DFT results

Within PBEsol ΔSCF on r2SCAN+rVV10 geometries, a C atom (bonded to 3 H and C; one of 3 alike) of intact adsorbed AlEt3 on hydroxylated α-quartz SiO2(0001) (9.7 geminal OH/nm²) (coverage 0.70 per nm²) (remark: not checked against measurements) is found to have a core-level C 1s binding-energy shift (relative to C bonded to 3 H and C in gaseous AlEt3) of -0.92 eV.
Within HSE06 ΔSCF on r2SCAN+rVV10 geometries, a C atom (in CH3; bonded to 3 H, and to 2 Zn of the surface) of the adsorbed product of the step AlMe2* → AlMe* + Me* (earlier: AlMe3 monomer dissociates at its bond to Me) on clean amorphous InGaZnO4 surface (coverage 0.86 per nm²) (remark: not checked against measurements; one small patch, and a learned potential made the glass; the product may have lower forms) is found to have a core-level C 1s binding-energy shift (relative to C bonded to 3 H and Al in gaseous AlMe3) of 0.58 eV.